r²SCAN predicts that tetragonal La3MoN5 [I4/mcm, tetragonal] has a bulk modulus of 129 GPa.
r²SCAN predicts that trigonal Zr4As5 [P-3m1, trigonal] has a bulk modulus of 100 GPa.
r²SCAN gives hexagonal ZrTaN3 [P6_3cm, hexagonal] a bulk modulus of 232 GPa.
r2SCAN+rVV10 gives tetragonal Cu11Mg2BeInSn5Te20 [I-4, tetragonal] a bulk modulus of 53 GPa.
r²SCAN predicts that tetragonal Sr15B4N14 [P4, tetragonal] has a bulk modulus of 59 GPa.
r²SCAN gives Nb4WReB4 [P4/m] a bulk modulus of 293 GPa.
r²SCAN gives cubic RhZnSb [F-43m, cubic] a bulk modulus of 127 GPa.
r2SCAN+rVV10 predicts that tetragonal CsIr2As2 [I4/mmm, tetragonal] has a bulk modulus of 65 GPa.